When a vanadium atom occupying a gallium lattice site in Ga4SnSb2Se (I-42m) is calculated with r2SCAN+rVV10, against HSE06's band edges, the acceptor ionization energy is 0.53 eV and the depth of the defect's deepest level from the nearer band edge is 0.14 eV.
When the point defect Ag(Cd) in Cd4BeTe5 (I-4) is calculated with r2SCAN+rVV10, against HSE06's band edges, the acceptor ionization energy is 0.15 eV and the depth of the defect's deepest level from the nearer band edge is 0.15 eV.
We ran r2SCAN+rVV10, against HSE06's band edges on interstitial S in Sb2Te3 (C2/m) and found that its acceptor ionization energy is 0.29 eV and its depth of the defect's deepest level from the nearer band edge is 0.23 eV.
We ran r2SCAN+rVV10, against HSE06's band edges on the point defect Ag(Zn) in ordered Mg0.2Zn0.8Te (P3m1) (remark: with a trapped carrier that spread in a larger cell) and found that its acceptor ionization energy is 0.71 eV and its depth of the defect's deepest level from the nearer band edge is 0.71 eV.
We ran r2SCAN, against HSE06's band edges on the point defect Ag(Zn) in wurtzite ZnO and found that its acceptor ionization energy is 1.44 eV, its depth of the defect's deepest level from the nearer band edge is 1.09 eV, its photon energy ħω_max at the maximum of the defect emission band is 0.44 eV and its defect capture barrier Eb (classical) is 0.07 eV.
When the point defect La(Hf) in m-HfO2 is calculated with r2SCAN, against HSE06's band edges, the acceptor ionization energy is 0.79 eV, the depth of the defect's deepest level from the nearer band edge is 0.79 eV, the photon energy ħω_max at the maximum of the defect emission band is 3.66 eV and the defect capture barrier Eb (classical) is 2.71 eV.
When Mn on Ga's site in InGa7Sb8 (F-43m) is calculated with r2SCAN+rVV10, against HSE06's band edges, the acceptor ionization energy is 0.12 eV and the depth of the defect's deepest level from the nearer band edge is 0.12 eV.
We ran r2SCAN, against HSE06's band edges on Ni on In's site in zinc-blende InP (F-43m) and found that its acceptor ionization energy is 0.57 eV and its depth of the defect's deepest level from the nearer band edge is 0.57 eV.
When the point defect Co(Cd) in Cd2ZnTe3 (Cc) is calculated with r2SCAN+rVV10, against HSE06's band edges, the acceptor ionization energy is 1.43 eV and the depth of the defect's deepest level from the nearer band edge is 0.33 eV.
When Fe on Al's site in InAl3Sb4 (P-43m) is calculated with r2SCAN+rVV10, against HSE06's band edges, the acceptor ionization energy is 0.53 eV and the depth of the defect's deepest level from the nearer band edge is 0.53 eV.
We ran r2SCAN, against HSE06's band edges on Mg on Ga's site in β-Ga2Se3 (Cc) and found that its acceptor ionization energy is 0.55 eV, its depth of the defect's deepest level from the nearer band edge is 0.55 eV, its photon energy ħω_max at the maximum of the defect emission band is 1.28 eV and its defect capture barrier Eb (classical) is 1.49 eV.
When the point defect Al(Si) in TiSi2O6 (C2/c) is calculated with r2SCAN, against HSE06's band edges, the acceptor ionization energy is 1.58 eV and the depth of the defect's deepest level from the nearer band edge is 1.58 eV.
We ran a hydrogen-like model (on r2SCAN+rVV10's band mass) on Na on Ge's site in SnGe7Te8 (R3m) (remark: a hydrogen-like estimate) and found that its acceptor ionization energy is 0.00 eV and its depth of the defect's deepest level from the nearer band edge is 0.00 eV.
We ran r2SCAN, against HSE06's band edges on the point defect Rb(Mg) in ordered Mg0.25Zn0.75Se (I-42m) and found that its acceptor ionization energy is 0.99 eV and its depth of the defect's deepest level from the nearer band edge is 0.99 eV.
We ran r2SCAN, against HSE06's band edges on the point defect Y(Si) in cubic perovskite SrSiO3 and found that its acceptor ionization energy is 0.72 eV and its depth of the defect's deepest level from the nearer band edge is 0.72 eV.
When the point defect Cd(Al) in CaAl2O4 (P2_1/c) is calculated with r2SCAN, against HSE06's band edges, the acceptor ionization energy is 2.41 eV, the depth of the defect's deepest level from the nearer band edge is 2.41 eV, the photon energy ħω_max at the maximum of the defect emission band is 2.24 eV and the defect capture barrier Eb (classical) is 0.78 eV.